DFT results

According to DFT-r2SCAN, P6_3mc GaN with a substitutional Sb_N concentration of 6.1×10²⁰ cm⁻³ (1.39% of N sites) (periodic dopant array, charge state q = 0, cell fixed to the undoped r2SCAN lattice, local symmetry 3m) (remark: not checked against measurements) has an average bond length around Sb of 2.370 Å, a smallest interatomic separation between Sb and its nearest neighbors (NN) of 2.368 Å, a largest first-shell Sb–neighbor separation of 2.377 Å, a Sb displacement from the substitutional site of 0.06 Å and a mean undoped-host bond length at the substitution site of 1.948 Å.